Calculated properties

crystal & system & method & remark & log10 of the equilibrium site occupancy (fraction of sites) by the intact molecule at 250 °C, neglecting reactions \\
\hline
a-HfO$_2$ with a surface OH coverage of 6.7 per nm² & tricarbonyl(trimethylenemethane)ruthenium adsorbed on a full inhibitor layer of trimethoxy(propyl)silane (bound by Si(nPr)(OMe)3 + H* → SiC5H13O2* + CH4O; 2.5 per nm²), less one molecule per cell,, surface cell area 1.19 nm², p = 10 Pa & transition-state theory on rev-vdW-DF2//r2SCAN+rVV10 & not checked against measurements; one patch of a glass that a learned potential made; with estimated vibrations & -8.6 \\